Simulation summary

HSE06 on r2SCAN geometries run on amorphous oxide with a metal composition of In:Ga:Zn = 5:1:3, Zn atom (bonded to 5 O; 3.52 Å from the defect) at an O vacancy (charge +2; the missing O was bonded to 3 In; nearest metals In at 2.1 Å, In at 2.4 Å, In at 2.5 Å, Ga at 3.1 Å and Zn at 3.5 Å) (remark: such values missed their lab check; a learned potential made the glass) finished: ⁶⁷Zn quadrupole coupling constant (C_Q) = 20.0 MHz
ωB97M-V/SMD//B3LYP-D4 run on the aqueous cleavage of the Zr-O bond of Zr(OH)2F-OZr(OH)3 (a cluster model of ZrO2) by HF2⁻, 3 further explicit waters, etchant at 1 mol/L, a path on which the metal first binds the new group (remark: this method missed its lab check; the change with temperature is unreliable; the metal has fewer neighbors than in many solids, so may react far more easily than its film; the metal may hold too few waters; ωB97M-V's barriers on metals are below measured ones; forms with a further bridge, which can be much lower, were left out) finished: Gibbs free energy barrier at 80 °C (largest rise from the reactants or any preceding minimum) = 57.5 kJ/mol, log10 of the Eyring rate constant per bond (s⁻¹) at 80 °C and 1 M etchant = 4.4
rev-vdW-DF2 with spin-orbit coupling run on AbA CaC AbA CaC AbA-stacked 5-layer WSe2, stacking notation starts at the bottom, capitals mark anions (remark: not checked against measurements) finished: calculated E_gap = 0.91 eV
binary-encounter-Bethe (BEB) theory on Hartree-Fock orbitals with an ωB97M-V threshold run on gaseous CrS2, name: chromium disulfide (remark: not checked against measurements; its ionization threshold is unsure; Hartree-Fock's electronic state may differ from DFT's; spin-contaminated) finished: peak value of the total electron ionisation cross-section Q_ion = 10.7 Å², E(σ_max) for electron-impact ionization = 64 eV
CCSD(T)//ωB97X-D3(BJ) run on gaseous YCl2(SMe), name: dichloro(methanethiolato)yttrium (remark: not checked against measurements) finished: vertical ionisation energy (VIE) = 9.42 eV, adiabatic IE = 8.72 eV, vertical electron affinity EA_v = 1.21 eV, adiabatic electron affinity Eea = 1.40 eV, anion VDE = 1.55 eV
r2SCAN+rVV10 run on polar orthorhombic (Pca21) ZrO2 with Er on 6.25% of the cation sites and compensating vacancies on 1.56% of the O sites, (001) film at -2% biaxial strain, one quasi-random Zr30Er2O63 cell, single domain, axis 1 the long one and 3 along the polarization as counted from fluorite (remark: not checked against measurements) finished: second-order elastic constant C44 = 85 GPa, second-order elastic constant C55 = 86 GPa, second-order elastic constant C66 = 128 GPa
r2SCAN+rVV10 run on free-standing (010) slab of monoclinic (P21/c) Hf0.5Zr0.5O2 with 6 cation layers, 1 HF adsorbed on each side of the slab per 27 Å² cell, alternating Hf and Zr cation planes (remark: not checked against measurements) finished: mean interplanar spacing of cation planes 1 and 2 over both film surfaces, indexed from each surface inwards = 2.606 Å, mean interplanar spacing of cation planes 2 and 3 over both film surfaces, indexed from each surface inwards = 2.613 Å, mean interplanar spacing of cation planes 3 and 4 over both film surfaces, indexed from each surface inwards = 2.601 Å
PBE0-D3(BJ)/SMD//B3LYP-D4 with no outer waters run on the aqueous conversion of [MoO2(PO4)(OH)(H2O)]²⁻ (distorted octahedral, singlet, ligand bound by 2 phosphoryl O) to [MoO3(HPO4)(H2O)]²⁻ (octahedral, singlet, ligand bound by 2 phosphoryl O, protonated at phosphoryl O), balanced by liquid water; ligand, in any protonation state: phosphate (remark: not checked against measurements) finished: ΔG°(25 °C) = 3.7 kJ/mol
scalar-relativistic r2SCAN run on two-atom system of uncharged Li and Ba in free space, lowest state found, E_int/Vnn, with Vnn the nuclear repulsion energy (remark: not checked against measurements) finished: Coulomb screening factor for atoms 0.8 Å apart = 0.0325, Coulomb screening factor for atoms 0.9 Å apart = 0.0248, Coulomb screening factor for atoms 1 Å apart = 0.0193, Coulomb screening factor for atoms 1.1 Å apart = 0.0151, Coulomb screening factor for atoms 1.2 Å apart = 0.0117, Coulomb screening factor for atoms 1.3 Å apart = 0.00898
PBEsol on HSE06 geometries run on diamond cubic Si in Fd-3m, substitutional Ir atom (Ir_Si), charge 0, spin 1/2, about C3v symmetry, nucleus: Si with 4 Si at 2.35 to 2.36 Å, 6.01 Å from the atom with the most spin, mean of 3 alike (remark: the isotropic part lacks core polarization) finished: isotropic hyperfine constant a(²⁹Si) = -22.8 MHz, axial spin-dipolar term b of the ²⁹Si A-tensor (A∥ = a_iso + 2b) = -1.88 MHz
ωB97M-V//ωB97X-D3(BJ) run on dissociative electron attachment to gas-phase PH2(CF3) yielding PH(CF3)⁻ + H (remark: not checked against measurements) finished: thermochemical threshold at 0 K = 1.44 eV
RPBE//rev-vdW-DF2 run on scission of Si2Cl6* into SiCl2SiCl3* and Cl* on the (100) face of the δ phase of Ni2Si terminated by Ni (axes b < a < c) (remark: the saddle is mainly another motion than the bond's breaking; the reactant is unbound in this method, so this means little) finished: activation energy from the adsorbed reactant = 0.45 eV
harmonic transition-state theory on optB88-vdW//rev-vdW-DF2 run on dissociation of adsorbed C2H2 into 2 adsorbed CH on Rh(111) at a B precoverage of 23.8 nm⁻², slab cell with a surface area of 1.01 nm² (remark: the same calculation in rev-vdW-DF2 missed its lab check on clean surfaces' barriers; the surface itself rearranges; the layer rearranges into a lower form than its reference; the layer has a lower arrangement that the search missed; counts from the reactant's rearranged layer; the top may be too high, as its layer is in a higher form than the reactant's) finished: log10 of the rate constant of the forward reaction in s⁻¹ at 200 °C = 1.9, log10 of the rate constant of the forward reaction in s⁻¹ at 300 °C = 3.8, log10 of the rate constant of the forward reaction in s⁻¹ at 400 °C = 5.1, log10 kb (s⁻¹ per site, unit coverages) at 300 °C = 4.6
r2SCAN+rVV10 with PBEsol's Born charges and ε∞ run on Sr4Ti3O10 in the Ruddlesden-Popper structure, (001) film at -0.5% biaxial strain, space group Cmce, the ideal Ruddlesden-Popper cell's axes a ≤ b, single domain at 0 K and fixed strain (remark: this method missed its lab check) finished: isotropic average of the static dielectric tensor = 120, out-of-plane static dielectric constant = 40.0, static relative permittivity along the a axis = 159, static dielectric tensor component εbb = 159, total (ionic + electronic) dielectric constant in the c direction = 40.0
DFT (r2SCAN) run on Ta in Im-3m, unsupported Ø 1.06 nm nanowire with [100] axial orientation, made, 16 atoms per unit cell, T = 300 K, transport along the wire axis, projected onto atomic spheres (remark: magnetic here, unlike the bulk, perhaps spuriously; another spin state competes) finished: relative contribution of under-coordinated atoms to the ballistic conductance = 84.0 %
DFT (r2SCAN) run on GaN (wurtzite), Ca content 16.7% and Ti content 16.7% of cation sites, (0001) film, equibiaxial strain -2%, one SQS realization, cell contents Ga32Ca8Ti8N48 (remark: not checked against measurements) finished: kt² = 1.3 %
HSE06 on r2SCAN+rVV10 geometries run on the 180° domain wall on (100) in tetragonal Pb0.500Sr0.500TiO3, one random arrangement of 180 sites (remark: not checked against measurements) finished: DW energy = 56 mJ/m²
r2SCAN with semicore states run on amorphous In-Zn oxide (In:Zn = 1:3), O atom (bonded to 4 Zn at 1.94 to 2.17 Å), defect-free, quenched sample 3 (remark: such values missed their lab check; a learned potential made the glass) finished: nuclear quadrupole coupling constant C_Q of ¹⁷O = 2.57 MHz
LAK on r2SCAN geometries run on amorphous oxide with a metal composition of In:Ga:Zn = 5:1:6, O atom (bonded to 3 In and 1 Zn at 2.06 to 2.24 Å), no defects, quench #4 (remark: such values missed their lab check; a learned potential made the glass) finished: nuclear quadrupole coupling constant C_Q of ¹⁷O = 2.21 MHz
r2SCAN on r2SCAN+rVV10 geometries run on 2H-stacked MoSe2 (P63/mmc) in which chlorine substitutes for 2.08% of the selenium atoms (impurity density 6.7×10²⁰ cm⁻³), bulk layered structure, periodically repeated neutral impurities, r2SCAN+rVV10 lattice of the pure host, spin-orbit coupling not included (remark: not checked against measurements) finished: energy of the conduction valley at 0.25 of the way from K to H relative to the band edge (undoped host) = 0.179 eV, change on doping in the energy of the conduction valley at 0.25 of the way from K to H relative to the band edge = 0.050 eV, depth of the valence valley at K below the valence band edge (undoped host) = 0.323 eV, change on doping in the depth of the valence valley at K below the valence band edge = -0.003 eV
DFT (r2SCAN) run on WSi2 in I4/mmm, C11b phase, (100) equibiaxial tensile strain, relaxed along the plane normal (remark: past the first instability in r2SCAN) finished: in-plane Cauchy stress (σ1 + σ2)/2 under 10% biaxial strain = 32.1 GPa, in-plane Cauchy stress (σ1 + σ2)/2 under 11.4% biaxial strain = 32.8 GPa, in-plane Cauchy stress (σ1 + σ2)/2 under 12% biaxial strain = 32.8 GPa, in-plane Cauchy stress (σ1 + σ2)/2 under 13% biaxial strain = 31.8 GPa, in-plane Cauchy stress (σ1 + σ2)/2 under 14% biaxial strain = 27.2 GPa
LAK on r2SCAN geometries run on amorphous InGaZnO4 generated with a cooling rate of 3 K/ps, Ga atom (bonded to 4 O; 3.47 Å from the defect) at an O vacancy holding one H (charge -1; as H on metal; the missing O was bonded to 2 In and 1 Ga; nearest metals Ga at 1.5 Å, In at 1.8 Å, In at 2.3 Å, Zn at 3.1 Å and Zn at 3.2 Å) (remark: such values missed their lab check; a learned potential made the glass; it may ionize in a larger cell; metals trap two of the electrons, and in HSE06 such forms are almost never as stable as charge +1) finished: ⁷¹Ga quadrupolar coupling constant C_Q = 3.7 MHz
DFT (r2SCAN) run on m-HfO2, Cr diffusing interstitially, path: the lowest for long-range travel along one line, charge +3 (remark: a rival form or path lies close; the supercell may bias an open shell's anisotropy; not checked against measurements) finished: dE_m/dε for in-plane biaxial strain, (001) plane (ε > 0 in tension) = -176 meV/%, strain sensitivity of the diffusion (migration) barrier, ∂Em/∂ε, uniaxial stress along [100], tension positive = -45 meV/%
ωB97M-V without VV10//ωB97X-D3(BJ) run on gaseous Rh(MeCp)(C4H6), name: (butadiene)(methylcyclopentadienyl)rhodium finished: dipole moment μ = 0.93 D
BEEF-vdW on rescaled rev-vdW-DF2 geometries run on one molybdenum atom incorporated in MnP-type RhSi at the rhodium lattice site 0.5 Å below the (011) surface terminated by silicon, indices refer to a cell with b < a < c (remark: the same calculation in rev-vdW-DF2 missed its lab check on pure metals) finished: substitutional energy of Mo at the Rh site (μ_Mo and μ_Rh from the pure solids) = 2.17 eV, segregation energy E_seg with respect to the same type of site at a depth of 3.3 Å (negative if this site is favoured) = 0.32 eV
transition-state theory on optB88-vdW//r2SCAN+rVV10 run on amorphous TiO2 with 4.1 OH per nm², reaction O-H* + Hf(NMe2)4 → O-Hf(NMe2)3* + HNMe2 (Hf(NMe2)4 = tetrakis(dimethylamido)hafnium) at a full inhibitor layer of bis(dimethylamino)dimethylsilane (bound by SiMe2(NMe2)2 + H* → SiC4H12N* + C2H7N; 2.0 per nm²), less one molecule per cell,, 1.46 nm² cell, gas at 10 Pa (remark: not checked against measurements; an unconfirmed saddle; one patch of a glass that a learned potential made; with estimated vibrations) finished: log10 of the net rate per site in s⁻¹ at 150 °C, for this reaction in the absence of competing ones = 3.9, log10 of the net rate per site in s⁻¹ at 250 °C, for this reaction in the absence of competing ones = 4.1, log10 of the net rate per site in s⁻¹ at 350 °C, for this reaction in the absence of competing ones = 3.9
HSE06 (relaxed in HSE06) run on interstitial molecular O2 in amorphous In-Ga-Zn-O with In:Ga:Zn of 1:1:2, site next to a void, relaxing at q = 0 to triplet O2 with one O–Zn bond of 2.46 Å and no metal bond on the other O (remark: a learned potential made the glass; not checked against measurements, and a related check on crystals missed; one site in one model) finished: effective Hubbard correlation energy U of the defect = 0.06 eV
DFT (LDA) run on wurtzite AlN with Y on 50% of the cation sites, stress-free, one quasi-random Al24Y24N48 cell (remark: the same calculation in r2SCAN+rVV10 missed its lab check) finished: kt² = 24.5 %
rev-vdW-DF2 run on C2H2/H(1 ML, fcc)/Ru(0001), adsorbed as the whole molecule, 0.99 per square nanometre (remark: not checked against measurements; at best metastable, as a reacted form is lower in r2SCAN+rVV10; a bond of the surface opens) finished: E_ads (negative for stable adsorption) = -1.46 eV
transition-state theory on rev-vdW-DF2//r2SCAN+rVV10 run on clean W(110), HfCl4 adsorbed on a full inhibitor layer of trimethylamine (bound by NMe3 → C3H8N* + ½ H2; 3.4 per nm²), supercell area 1.48 nm², p_gas = 10 Pa (remark: not checked against measurements; it binds more strongly between the inhibitors; rates may be too high at low temperature; with estimated vibrations) finished: log10 of the fractional coverage of physisorbed or chemisorbed intact molecules in equilibrium with the gas at 250 °C, not counting reactions = -9.5
PBE0-D3(BJ) run on gaseous GaCl2(dmp), dmp: 3-dimethylaminopropyl finished: μ = 6.29 D, energy of the highest-lying occupied molecular orbital = -7.56 eV, calculated HOMO/LUMO gap, ΔEH-L = 7.08 eV, zero-point vibrational correction = 452.3 kJ/mol, S⦵(298 K) = 451 J/(mol K), harmonic ν̃ of the most intense IR band = 3035 cm⁻¹
DD-PBE0 on HSE06 geometries run on 4H-SiC in P6_3mc, defect pair of a C self-interstitial and an interstitial F atom (C_i–F_i), 4H polytype, charge -2, spin 1/2, about Cs symmetry, nucleus: Si with 4 C at 1.84 to 1.89 Å, 4.39 Å from the atom with the most spin, mean of 2 alike (remark: the isotropic part lacks core polarization) finished: isotropic hyperfine constant a(²⁹Si) = -24.2 MHz, axial spin-dipolar term b of the ²⁹Si A-tensor (A∥ = a_iso + 2b) = -2.12 MHz